When CuAlCo2 (P-6m2, no. 187) (keeping the Co2NiCu lattice) is calculated with PBE, the c-axis unscreened plasma energy is 4.926 eV, the orientation-averaged ρλ product is 7.528 10⁻¹⁶ Ω m², the ab-plane ρ × λ is 7.116 10⁻¹⁶ Ω m² and the product of resistivity and electron mean free path along the c direction is 8.513 10⁻¹⁶ Ω m².